When AlBrCl2(a) → AlBrCl(a) + Cl(a) on Al3Sc(111)-Al/Sc is calculated with rev-vdW-DF2, the transition-state Al–Cl bond length for the bond being broken is 2.81 Å, the abs(ν_imag) at the TS, rigid slab is 38 cm-1, the net Bader charge of the adsorbate at the transition state is -1.25 e and the change in forward activation energy on including zero-point energy is -0.01 eV.
When the dissociation of adsorbed Al(N(CH3)2)Cl into adsorbed Al(N(CH3)2) and adsorbed Cl on the Al-terminated Al3Ta(110) surface is calculated with rev-vdW-DF2, the transition-state Al–Cl bond length for the bond being broken is 3.46 Å, the abs(ν_imag) at the TS, rigid slab is 59 cm-1, the net Bader charge of the adsorbate at the transition state is -1.04 e and the change in forward activation energy on including zero-point energy is -0.02 eV.
When the reaction Al(CH3)2Cl* → Al(CH3)2* + Cl* on Rh(211) is calculated with rev-vdW-DF2 (remark: it probably has a faster way to split), the transition-state Al–Cl bond length for the bond being broken is 2.54 Å, the abs(ν_imag) at the TS, rigid slab is 69 cm-1, the net Bader charge of the adsorbate at the transition state is 0.52 e and the change in forward activation energy on including zero-point energy is 0.00 eV.
We ran rev-vdW-DF2 on the reaction AlH(CH3)2Cl* → AlH(CH3)2* + Cl* on Al-terminated Al3Ti(110) and found that its transition-state Al–Cl bond length for the bond being broken is 3.29 Å, its abs(ν_imag) at the TS, rigid slab is 24 cm-1, its net Bader charge of the adsorbate at the transition state is -1.48 e and its change in forward activation energy on including zero-point energy is -0.01 eV.